DFT results

At the PBEsol level, Fe3As (space group Pm-3n) shows a magnetic moment of 1.69 μB/atom.
At the r2SCAN level, MoPO5 (space group C2/c) (at 8 GPa) shows a magnetic moment of 0.14 μB/atom.
According to LDA, C4H12Br4FeP (space group #216) (at 1 GPa) has a magnetic moment of 0.23 μB/atom.
According to BLYP, Mo2FePt9 (space group #123) (keeping the Cr2FePt9 lattice) (remark: doubtful) has a magnetic moment of 0.16 μB/atom.
According to r2SCAN, CaCoNiGe2 (space group I-4m2) (-3% biaxial strain in the (001) plane) has a magnetic moment of 0.18 μB/atom.
According to PBEsol, MgCuHfO4 (space group #74) has a magnetic moment of 0.14 μB/atom.
According to TM, Hf3TaMn4 (space group #123) has a magnetic moment of 0.23 μB/atom.
According to PBEsol, Ca3HfMn2O9 (space group #164) (keeping the Sr3HfMn2O9 lattice) has a magnetic moment of 0.00 μB/atom.
According to HSE06, VNbTaO6 (space group #102) (AFM, alternating (001) planes) has a magnetic moment of 0.00 μB/atom.
At the HSEsol level, Ni2Fe2Co2Pd (space group #6) (Pm site ordering, fraction of unlike pairs = 42%) shows a magnetic moment of 1.75 μB/atom.
According to MS-PBEl, VMnFeIn (space group #216) (remark: doubtful) has a magnetic moment of 1.07 μB/atom.
At the LDA level, MnPd2Li (space group Fm-3m) shows a magnetic moment of 1.11 μB/atom.
According to HSE06, Pd8Ni3Pt (space group #1) (ε_[100] = -1.6%, uniaxial) has a magnetic moment of 0.53 μB/atom.
At the HLE17 level, CrCo2Sn (space group #225) shows a magnetic moment of 1.17 μB/atom.
At the HSE06 level, FeV2TeO5 (space group #8) shows a magnetic moment of 0.60 μB/atom.
At the PBEsol level, CoB2O4 (space group C2/c) (spins up-up-down-down) shows a magnetic moment of 0.00 μB/atom.
At the PBEsol+SOC level, CoIrAl (space group F-43m) (spins parallel) shows a magnetic moment of 0.71 μB/atom.
According to MVS, Mn3Pt4Cu (space group #123) (remark: not the ground state) has a magnetic moment of 1.75 μB/atom.
At the PBEsol+SOC level, SmNiSi (space group #109) shows a magnetic moment of 1.85 μB/atom.
According to r2SCAN, Tl2MnSnTe4 (space group #121) (-2% isotropic strain within the (001) plane) has a magnetic moment of 0.00 μB/atom.
At the HSE06 level, Gd3NbO7 (space group #20) ([010], [100] shear strain component = +1.5%) shows a magnetic moment of 1.91 μB/atom.
According to r2SCAN+rVV10, Co3Ni2AgIn2 (space group #160) (keeping the Pd3Ni2AgIn2 lattice) has a magnetic moment of 0.82 μB/atom.
At the OFR2 level, CuSiF6 (space group #148) shows a magnetic moment of 0.12 μB/atom.
According to LDA (VWN), IrMn (space group #123) ((001) in-plane biaxial strain of +1.5%, no out-of-plane cell relaxation) has a magnetic moment of 0.00 μB/atom.